monoclinic Mg6Pt5Ag in P2/m, (0 0 1) face, d_slab = 6.8 Å by DFT-r2SCAN → average nearest-neighbour interatomic distance 2.687 angstrom, film thickness measured between the outermost atomic centers 4.833 angstrom, shortest interatomic distance 2.611 angstrom
cubic TaNbMoCr in F-43m, (1 1 0) face, d_slab = 6.6 Å by DFT-r2SCAN → average nearest-neighbour interatomic distance 2.680 angstrom, film thickness measured between the outermost atomic centers 4.437 angstrom, shortest interatomic distance 2.651 angstrom
orthorhombic GdCuO3 in Pnma, (1 0 0) face, d_slab = 9.4 Å by DFT-PBEsol → average nearest-neighbour interatomic distance 1.924 angstrom, film thickness measured between the outermost atomic centers 7.952 angstrom, shortest interatomic distance 1.814 angstrom
tetragonal Fr5AuBr4 in I4/mmm, (1 0 0) face, d_slab = 7.8 Å by DFT-HSE06 → average nearest-neighbour interatomic distance 3.681 angstrom, film thickness measured between the outermost atomic centers 5.222 angstrom, shortest interatomic distance 3.665 angstrom
monoclinic TaNb2W8 in C2/m, (1 0 0) face, d_slab = 7.8 Å by DFT-r2SCAN → average nearest-neighbour interatomic distance 2.697 angstrom, film thickness measured between the outermost atomic centers 6.868 angstrom, shortest interatomic distance 2.675 angstrom
hexagonal TiMoAlC in P63mc, (11-20) face, d_slab = 6.0 Å by DFT-r2SCAN → average nearest-neighbour interatomic distance 2.196 angstrom, film thickness measured between the outermost atomic centers 4.550 angstrom, shortest interatomic distance 2.002 angstrom
monoclinic LaAu3Ge in Cm, (0 1 0) face, d_slab = 13.0 Å by DFT-PBEsol → average nearest-neighbour interatomic distance 2.647 angstrom, film thickness measured between the outermost atomic centers 11.96 angstrom, shortest interatomic distance 2.486 angstrom
hexagonal MnAl6Si2 in P-62m, (10-10) face, d_slab = 17.7 Å by DFT-PBEsol → average nearest-neighbour interatomic distance 2.495 angstrom, film thickness measured between the outermost atomic centers 15.87 angstrom, shortest interatomic distance 2.416 angstrom
triclinic Pd8SnAs2 in P-1, (1 0 0) face, d_slab = 13.4 Å by DFT-r2SCAN → average nearest-neighbour interatomic distance 2.497 angstrom, film thickness measured between the outermost atomic centers 12.32 angstrom, shortest interatomic distance 2.400 angstrom
wurtz-stannite Li2CdGeS4, (1 1 0) face, d_slab = 10.2 Å by DFT-HSE06 → average nearest-neighbour interatomic distance 2.293 angstrom, film thickness measured between the outermost atomic centers 9.334 angstrom, shortest interatomic distance 2.157 angstrom
ScPdSi, (11-20)-oriented slab, around 11 Å in thickness, indices relative to the ordered structure's axes, outermost Pd exchanged for Au by DFT-PBEsol → average nearest-neighbour interatomic distance 2.571 angstrom, geometric thickness (center to center of the outermost atoms) 8.542 angstrom, nearest-neighbor distance between a substituted site and the rest of the film 2.532 angstrom
trigonal Pd2Cu7 in P-31m, (11-20) face, d_slab = 6.8 Å by DFT-r2SCAN → average nearest-neighbour interatomic distance 2.475 angstrom, film thickness measured between the outermost atomic centers 5.638 angstrom, shortest interatomic distance 2.437 angstrom
tetragonal MnPd4Al5 in P4/mmm, (1 0 1) face, d_slab = 11.8 Å by DFT-PBEsol → average nearest-neighbour interatomic distance 2.542 angstrom, film thickness measured between the outermost atomic centers 11.07 angstrom, shortest interatomic distance 2.482 angstrom
barite-type BaCrO4, (1 0 0) face, d_slab = 13.5 Å by DFT-HSE06 → average nearest-neighbour interatomic distance 1.800 angstrom, film thickness measured between the outermost atomic centers 11.87 angstrom, shortest interatomic distance 1.600 angstrom
Mg3WN3 in Cmcm, (001) surface, 8.9 Å film by DFT-r2SCAN → average nearest-neighbour interatomic distance 2.010 angstrom, film thickness measured between the outermost atomic centers 6.859 angstrom, shortest interatomic distance 1.859 angstrom
tetragonal RbLi2F3 in I4/mmm, (1 0 0) face, d_slab = 5.8 Å by DFT-HSE06 → average nearest-neighbour interatomic distance 2.026 angstrom, film thickness measured between the outermost atomic centers 4.011 angstrom, shortest interatomic distance 1.797 angstrom
tetragonal W8Ru in I4/mmm, (1 1 0) face, d_slab = 13.3 Å by DFT-r2SCAN → average nearest-neighbour interatomic distance 2.681 angstrom, film thickness measured between the outermost atomic centers 11.07 angstrom, shortest interatomic distance 2.643 angstrom
tetragonal Mg2Sc2Cu in I4/mmm, (1 1 0) face, d_slab = 4.6 Å by DFT-r2SCAN → average nearest-neighbour interatomic distance 2.731 angstrom, film thickness measured between the outermost atomic centers 2.219 angstrom, shortest interatomic distance 2.578 angstrom
Ca3Ag2F8 in P2/m, (100) surface, 6.7 Å film by DFT-HSE06 → average nearest-neighbour interatomic distance 2.262 angstrom, film thickness measured between the outermost atomic centers 4.845 angstrom, shortest interatomic distance 2.252 angstrom
monoclinic Cd3SSeTe in Cc, (0 1 0) face, d_slab = 3.8 Å by DFT-HSE06 → average nearest-neighbour interatomic distance 2.557 angstrom, film thickness measured between the outermost atomic centers 2.475 angstrom, shortest interatomic distance 2.467 angstrom
tetragonal AgCu4 in P4/nmm, (1 0 1) face, d_slab = 10.7 Å by DFT-PBEsol → average nearest-neighbour interatomic distance 2.483 angstrom, film thickness measured between the outermost atomic centers 9.862 angstrom, shortest interatomic distance 2.417 angstrom
tetragonal Zr4CN3 in P4/mmm, (1 1 0) face, d_slab = 6.9 Å by DFT-r2SCAN → average nearest-neighbour interatomic distance 2.237 angstrom, film thickness measured between the outermost atomic centers 4.805 angstrom, shortest interatomic distance 2.157 angstrom
tetragonal U2Rh2In in P4/mbm, (1 0 0) face, d_slab = 3.8 Å by DFT-PBEsol → average nearest-neighbour interatomic distance 2.619 angstrom, film thickness measured between the outermost atomic centers 1.966 angstrom, shortest interatomic distance 2.599 angstrom
Ti2Nb5Mo in I4/mmm, (100) surface, 11.4 Å film by DFT-r2SCAN → average nearest-neighbour interatomic distance 2.726 angstrom, film thickness measured between the outermost atomic centers 9.173 angstrom, shortest interatomic distance 2.668 angstrom